Calculated properties

Task: estimate the B3LYP-D4/C-PCM result for the first transition state in the aqueous cleavage of the Hf-O bond of HfF3-OHf(OH)3 (a cluster model of HfO2) by H3PO4 (3 further explicit waters, etchant at 1 mol/L, a path on which the metal first binds the new group; at this point: Hf-O forms).
Answer: Hf-O distance (bond to the leaving group) 1.956 Å, magnitude of the imaginary frequency 68 cm-1, Hf-O distance (forming bond) 3.209 Å and angle between the forming bond and the bond to the leaving group 71 degrees

Task: estimate the B3LYP-D4/C-PCM result for TS2 for aqueous cleavage of the Hf-O bond of HfF3-OHf(OH)3 (HfO2 cluster model) by H2O2 with its O-O bond intact (3 further explicit waters, etchant at 1 mol/L, a path on which the metal first binds the new group; at this point: H transfer).
Answer: Hf-O distance (bond to the leaving group) 2.179 Å and magnitude of the imaginary frequency 481 cm-1

Task: estimate the ωB97X-D3(BJ) result for the gas-phase proton-transfer reaction HfI4 + HCOOH → Hf(HCOO)I3 + HI.
Answer: Hf-O distance (new bond in the first product) 2.16 Å, Hf-O Mayer bond order (new bond in the first product) 1.14, Hirshfeld charge on the Hf in the first product 0.52 e, H-I distance (new bond in the second product) 1.61 Å and H-I Mayer bond order (new bond in the second product) 0.99

Task: estimate the B3LYP-D4/C-PCM result for TS1 for Hf–O cleavage by H3PO4 in the HfO2 cluster model Hf(OH)F2-OHf(OH)3 in aqueous solution (3 further explicit waters, etchant at 1 mol/L, a path on which the metal first binds the new group; at this point: Hf-O forms).
Answer: Hf-O distance (bond to the leaving group) 2.087 Å, magnitude of the imaginary frequency 78 cm-1, Hf-O distance (forming bond) 3.506 Å and angle between the forming bond and the bond to the leaving group 68 degrees

Q: What does B3LYP-D4/C-PCM give for TS3 for Hf–O bond cleavage in Hf(OH)F2-OHf(OH)3 (HfO2 cluster model) by aqueous HF2⁻ (3 further explicit waters, etchant at 1 mol/L, a path on which the metal first binds the new group; at this point: Hf-O breaks)?
A: The Hf-O distance (bond to the leaving group) is 2.831 Å and the magnitude of the imaginary frequency is 96 cm-1.

Task: estimate the B3LYP-D4/C-PCM result for the first intermediate in the cleavage of the Hf–O bond of the HfO2 cluster model Hf(OH)3-OHf(OH)3 by HF in aqueous solution (no further explicit waters, etchant at 1 mol/L, a path on which the metal first binds the new group; at this point: with the bond whole and a new group other than water on the metal).
Answer: Hf-O distance (bond to the leaving group) 1.995 Å, Hf-F distance (new bond) 1.991 Å and angle between the new bond and the bond to the leaving group 97 degrees